Computed values

Crystal; Space group; System; Functional; Substitutional energy [eV]
Ga5As4Sb; Cm; Ge substituting for As (site 2 of 4), 1 in 12; PET-MAD-S 1.6 (machine-learned potential); 1.0
Li₃NbS₄; P4̄3m; silver-on-lithium substitution, 1 in 12; r2SCAN; 1.9